DFT results

1. InPd2La (space group R-3m): optB88-vdW (remark: without LO-TO splitting) maximum zone-center phonon frequency (no LO-TO splitting) 161 cm⁻¹
2. Sn4PtPd (space group P4/mmm): r²SCAN+SOC V/N 22.7 Å3/atom
3. SnSr2O4 (space group Cmce), 10 GPa: HSE06+BSE real part of the complex refractive index at 589 nm with excitonic effects 2.013
4. AlAgRu4Mo2 (space group R-3m): LAK theoretical bandgap energy 0.00 eV